triclinic C$_{10}$H$_8$F$_5$O$_4$Re (space group P$\bar{1}$) was studied in r²SCAN+rVV10, where its occupation n_5d per Re atom equals 4.0, its centroid of the occupied Re 5d PDOS (E$_{VBM}$ = 0) equals -5.26 eV, its occupation n_1s per H atom equals 0.7, its centroid of the occupied H 1s PDOS (E$_{VBM}$ = 0) equals -4.66 eV, its occupation n_2p per C atom equals 2.6 and its centroid of the occupied C 2p PDOS (E$_{VBM}$ = 0) equals -4.88 eV.
rhombohedral AuIr$_2$La$_6$Ru (space group R3) was studied in r²SCAN, where its elastic stiffness C11 equals 64.3 GPa, its elastic stiffness C12 equals 35.1 GPa, its elastic stiffness C13 equals 33.6 GPa, its elastic stiffness C33 equals 62.1 GPa, its elastic stiffness C44 equals 21.1 GPa and its elastic stiffness C14 equals -0.9 GPa.